{"formula": "KBa2O6I", "sg": "R-3", "case": "+1.6% uniaxial strain along [11-20]", "xc": "vdW-DF-cx", "remark": "doubtful: the cells may differ in a second way, such as a distortion that only some of them made, so their differences needn't come from the stated change", "hole mass (harmonic mean over directions) [m_e]": 2.198}
{"formula": "C2H6Br5SeTa", "sg": "Cmc21, #36", "xc": "DD-r2SCANH", "computed smallest direct gap [eV]": 4.007}